Computed values

Calculations on Hf_Mg in MgO (charge 0, spin 1, about C2h symmetry, nucleus: Hf with 6 O at 2.19 to 2.22 Å, part of the defect and with the most spin) with hybrid DFT (HSE06) (remark: hardly checked against measurements for such a metal; the orbital term is left out, and may be large; the isotropic part lacks core polarization) yield a smallest-magnitude principal value of the ¹⁷⁷Hf hyperfine tensor of -5.41 MHz, an intermediate-magnitude principal value of the ¹⁷⁷Hf hyperfine tensor of -18.6 MHz and a principal component of A(¹⁷⁷Hf) with the largest absolute value of -19.3 MHz. With DFT (r2SCAN), we obtain for a Sn_Ga-B_Ga pair in GaAs (charge +1, Cs symmetry, local vibrational mode: the 2nd highest of 3) a harmonic vibrational wavenumber of 498 1/cm, a harmonic frequency calculated in the 64-atom host supercell with one k-point of 506 1/cm and a harmonic LVM frequency for ¹⁰B instead of ¹¹B at the defect B site of 521 1/cm. With r2SCAN+rVV10, we obtain for a surface Zr atom (bonded to 6 O, and to O of the adsorbate; 1.3 Å below the adsorbate-free surface's top heavy atom; one of 3 alike) beside intact adsorbed Si(OEt)4 on clean m-ZrO2(-111) (adsorbate coverage of 0.75 per nm²) a shortest Zr–O bond of 2.03 Å, a longest Zr–O bond of 2.27 Å and an interatomic distance of the Zr-O bond (substrate to adsorbate) of 2.27 Å. Calculations on amorphous Ti30Al45C25 (melt-quenched, atoms at rest) with PBEsol + Kubo-Greenwood (remark: the same calculation in r2SCAN missed its lab check on glasses; some light atoms bonded to each other; a learned potential made the glass) yield a ρ0 of 179 micro-ohm cm. Calculations on missing O atom near the interface of amorphous La2O3 with amorphous SiO2 (layer: amorphous La2O3, distance from interface 2: 2.2 Å, bonded atoms: 4 La) with hybrid DFT (HSE06) (remark: one site in one model) yield an integrated spin density in charge state 0 of 0.00 Bohr magnetons, a minimum La–La distance across the vacancy (q = 0) of 3.85 Å and a largest atomic Hirshfeld spin population, on La, charge state 0 of -0.19 Bohr magnetons. Calculations on a W_Hf-Ba_Hf pair in monoclinic HfO2 in P21/c (charge -1, spin 1/2, about C1 symmetry, nucleus: Hf with 7 O at 2.06 to 2.19 Å, 3.24 Å from the atom with the most spin) with hybrid DFT (HSE06) yield a N↑ − N↓ in the atom's Voronoi cell of 0.004 electrons, a l = 0 projected spin population in the atom's PAW sphere of 0.001 electrons, a site-projected net spin of p character (PAW sphere) of 0.001 electrons and a d-projected spin magnetization within the atom's PAW sphere of 0.002 electrons. With HISS + transition-state theory with a kT/h prefactor, we obtain for a Ge dangling bond (backed by two Si and one Ge) near the interface of SiO2 on relaxed Si0.5Ge0.5(001) (0.5 Å into the Si0.5Ge0.5 from interface 2, total charge +1, reaction: Ge-H + H in a bond of the channel → bare Ge + H2) (remark: one path at one site in one model; the reactants have a lower arrangement; the same calculation in HSE06 missed its lab check) an order of magnitude, log10(k/s⁻¹), of the forward rate with zero-point vibrational energy correction at 125 °C of 0.2 and an order of magnitude, log10(k/s⁻¹), of the forward rate with zero-point vibrational energy correction at 400 °C of 5.6. Calculations on a C_Si-C_Si pair in 4H-SiC in P63mc (4H host, C1-symmetric defect of net charge +1) with RPBE at r2SCAN's lattice yield a ⟨d(C–C)⟩ over 3 neighbours, defect's C with the shorter nearest C separation of 1.537 Å and a C–C distance, 4th shortest at the defect of 1.569 Å. Calculations on the reaction N-H* + Mg(EtCp)2 → N-Mg(EtCp)* + EtCpH (first ligand exchange) on (0001)-oriented beta-Si3N4 with surface concentrations of 6.0 NH2/nm2 and 6.0 NH/nm2 (1.50 nm² supercell) with r2SCAN+rVV10 yield a ZPE contribution to Ea (from the adsorbed state) of -0.12 eV, a ΔE_ZPE of the TS, referenced to infinitely separated reactants of -0.11 eV and a change in zero-point energy from isolated reactants to isolated products of -0.04 eV. With DFT (r2SCAN), we obtain for the F-43m ZnTe host with phosphorus incorporated at 3.12% of the tellurium lattice positions (5.6×10²⁰ cm⁻³) (ordered doping with neutral centers, lattice parameters constrained to undoped r2SCAN+rVV10 values, excluding spin-orbit coupling) (remark: the same calculation in HSE06 missed its lab check) a theoretical dopant-induced band-gap change ΔEg between host-derived band edges of -0.034 eV. Calculations on Co(acac)2 adsorbed on Si-terminated CoSi2(111) precovered with 4.0 CH3 per nm² (1.49 nm² cell, acac: acetylacetonate) with rev-vdW-DF2 (remark: this method missed its lab check on clean surfaces; the surface itself rearranges) yield an adsorbate binding energy (negative = attractive) of -1.58 eV. With B3LYP-D4/C-PCM, we obtain for the second transition state for breaking the Si-N bond between Si(NH2)3 and NH2 by the HF2⁻ anion with the NH4⁺ cation in water, in a cluster model of silicon nitride (3 further explicit waters, etchant at 1 mol/L, its parts already together, associative path; at this point: H transfer) a magnitude of the unstable-mode frequency of 1055 1/cm. Calculations on the reaction O-H* + SiMe(OMe)3 + MeNH2 → O-SiMe(OMe)2* + MeOH + MeNH2 (first ligand exchange) on SiO2(101) (α-cristobalite, 4.9 single silanols/nm²) (1.63 nm² supercell) with HSE06-D3(BJ)//r2SCAN+rVV10 with a ωB97M-V cluster correction (remark: not checked against measurements) yield an E_ads of both molecules co-adsorbed before reaction, negative when bound of -1.91 eV, an E(separated products) − E(separated reactants) of -0.65 eV, an E(adsorbed products before desorption) − E(separated reactants) of -1.75 eV and a desorption energy of the two gas-phase products of 1.09 eV. Calculations on the Si_Ru-N_i pair in hexagonal Ru in P63/mmc (pair at 1.71 Å in a cell of 96 lattice sites, no bridging host atoms, 4 Ru in the first shell of N) with DFT (r2SCAN) yield a change in total relaxation volume on association of the two defects of -1.1 Å³, a maximum host-atom displacement of 0.13 Å, a partial charge on silicon from Bader analysis of 1.28 e, a shortest silicon-ruthenium distance of 2.32 Å, a distance of the silicon atom from its nominal lattice position of 0.48 Å and a partial charge on nitrogen from Bader analysis of -1.46 e. Calculations on an O atom (bonded to 3 Hf at 2.00 to 2.29 Å; 2.4 Å from the defect's centre; 1.7 Å into the amorphous HfO2 from the interface) at interstitial H (charge -1; 0.4 Å into the amorphous SiO2 from the interface) in a stack of amorphous SiO2 capped with amorphous HfO2 with PBEsol ΔSCF on HSE06 geometries (remark: atoms' shifts narrowly missed their lab check; one small model of the interface; includes a wider rearrangement of the stack; not converged with the cell's size) yield a ΔEB(O 1s) relative to the same atom in the defect-free system of -1.41 eV and an initial-state part of the defect-induced O 1s BE shift (same atom, with vs. without the defect) of -0.90 eV. Calculations on monoclinic (P21/c) ZrO2 with Se on 6.25% of the anion sites (stress-free, Zr32O60Se4 cell) with HSE06 on r2SCAN+rVV10 geometries (remark: not checked against measurements) yield an energy difference from the polar Pca2_1 phase, E − E(Pca2_1) of -67.9 meV per formula unit. With r2SCAN+rVV10, we obtain for an O vacancy with added 2 H near the interface of amorphous Al2O3 on monolayer WSe2 (1.7 Å into the amorphous Al2O3 from interface 1) (remark: one site in one model; includes a wider rearrangement of the stack; not checked against measurements) an energy required to remove 2 H as free atoms, with the charge staying at +1 of 5.21 eV and a binding energy (positive if bound) relative to 2 free H atoms (Fermi level at the VBM of monolayer WSe2) of 6.22 eV. With r2SCAN+rVV10//rev-vdW-DF2, we obtain for the reaction BH2OC(CF3)(CHC(CF3)(O))* → BHOC(CF3)(CHC(CF3)(O))* + H* on Rh(100) (remark: the same calculation in rev-vdW-DF2 missed its lab check) an apparent activation barrier, referenced to the gas-phase reactant of -3.30 eV. With HSE06 on r2SCAN geometries, we obtain for an O atom (bonded to 1 Ga and 3 Zn at 1.83 to 2.26 Å) in amorphous gallium zinc oxide with an atomic Ga:Zn ratio of 1:2 (no defects, quench #4) (remark: such values missed their lab check; a learned potential made the glass; the sign means little, as η is near 1) a ¹⁷O quadrupolar coupling constant C_Q of 3.89 MHz. With transition-state theory on r2SCAN+rVV10, we obtain for a single Ni adatom at an A step (with a square microfacet) of Re(0001) (remark: this method missed its lab check on barriers) a step-edge diffusion hop rate per path along the lower side of the step at 25 °C of 0.00031 s⁻¹, a step-edge diffusion hop rate per path along the lower side of the step at 100 °C of 0.60 s⁻¹, a step-edge diffusion hop rate per path along the lower side of the step at 250 °C of 3300 s⁻¹ and a step-edge diffusion hop rate per path along the lower side of the step at 400 °C of 390000 s⁻¹. Calculations on an O atom (neighbours Ga at 1.85 Å (which has 4 O), Ga at 1.87 Å (4 O), Zn at 2.00 Å (4 O)) in amorphous gallium zinc oxide with an atomic Ga:Zn ratio of 5:1 (non-defective cell, melt-quench realization 7, spectrum broadened by 1 eV, photon energies calibrated using the experimental ZnO peak) with r2SCAN with a full core hole (remark: not checked against measurements; a learned potential made the glass) yield a maximum cross-section σ_max of the 1st of 2 O K-edge absorption peaks of 1.36 Mb and a maximum cross-section σ_max of O K-edge absorption peak 2 of 2 of 0.68 Mb. With r2SCAN+rVV10, we obtain for HfO2:Mg (Pca2₁, 6.25% cation-site substitution, 3.12% of O sites vacant for charge balance) ((111) epitaxial film, biaxial strain of +2%, alloy modelled by one Hf30Mg2O62 SQS, spatially uniform switching where the spacer layers turn polar and the polar layers turn into spacers) (remark: this method missed its lab check; another path to the same state is lower; real films switch at far lower fields) a forward intrinsic coercive field (maximum-slope estimate from the switching path) of 16.0 MV/cm and an intrinsic coercive field from the maximum slope of the switching path, backward of 11.1 MV/cm. With DD-r2SCAN, we obtain for Al on Ti's site in anatase TiO2 in I41/amd (net spin 2 μB at charge +1 and 1 μB at charge 0) (remark: the same atoms are lower as another defect; from an extrapolated curve; such values missed their lab check) a structural relaxation energy of the q = +1 state from the atomic positions of the q = 0 state of 1.09 eV and a Huang–Rhys S of the final charge state +1 after a vertical transition at the geometry of charge state 0 of 25. With optB88-vdW//rev-vdW-DF2, we obtain for NH2NH adsorbed on Mo(110) already carrying 3.6 PF3 adsorbates per square nanometre (surface cell area 1.12 nm²) (remark: the same calculation in rev-vdW-DF2 missed its lab check on clean surfaces) a reaction energy of formation from gaseous NH3 and gaseous H2 of -0.82 eV and a shift in adsorption energy vs. the clean surface (positive if weaker) of -0.41 eV.